Q: What does r2SCAN+D4 give for r-boron nitride (112̄0)?
A: The E_surf is 4.04 J/m^2.

Task: estimate the r2SCAN+rVV10 result for rhombohedral C₂LaPa (101̄7) [R3̄m, No. 166].
Answer: E_surf 1.26 J/m^2

Task: estimate the r2SCAN+rVV10 result for the (021) surface of BaAl2Te4 [P2/m].
Answer: E_surf 0.43 J/m^2

Task: estimate the r²SCAN result for monoclinic Cs₂GaInSe₄ (130) [C2, No. 5].
Answer: E_surf 0.16 J/m^2

Q: What does r2SCAN+rVV10 give for trigonal Si₂C₂H (0001) [P3m1, No. 156]?
A: The E_surf is 0.17 J/m^2.

Q: What does r²SCAN give for rhombohedral Ga₃Li₃N₄ (0001) [R3m, No. 160] (remark: may be polar)?
A: The E_surf is 0.84 J/m^2.

Task: estimate the r2SCAN+rVV10 result for monoclinic CuMgTe₃Zn (001) [C2/m, No. 12].
Answer: E_surf 0.18 J/m^2

Task: estimate the r²SCAN result for monoclinic Au₁₅Cu₂In₂Nb (101̄) [Pm, No. 6].
Answer: E_surf 0.92 J/m^2

Task: estimate the r²SCAN result for the (010) surface of Sc2GaAs [Cmcm].
Answer: E_surf 0.82 J/m^2

Task: estimate the r2SCAN+rVV10 result for rhombohedral gallium oxide (0001) [R3̄m, No. 166].
Answer: E_surf 0.25 J/m^2

Q: What does r²SCAN give for corundum-type vanadium sesquioxide (112̄0) [R3̄c, No. 167]?
A: The E_surf is 1.50 J/m^2.

Task: estimate the r²SCAN result for the (221) surface of La2InGe2 [P4/mbm].
Answer: E_surf 0.90 J/m^2

Q: What does r²SCAN give for cubic ReTa (110) [Pm3̄m, No. 221]?
A: The E_surf is 3.46 J/m^2.

Task: estimate the r²SCAN result for rhombohedral As₄Ge₃Nb₆Ni₁₆ (213̄1) [R3̄m, No. 166] (ISPIN = 1).
Answer: E_surf 1.87 J/m^2

Q: What does r²SCAN give for tetragonal Al₄Ba (100) [I4/mmm, No. 139]?
A: The E_surf is 0.83 J/m^2.

Q: What does r²SCAN give for the (010) surface of Hf3TiN2 [Amm2]?
A: The E_surf is 2.51 J/m^2.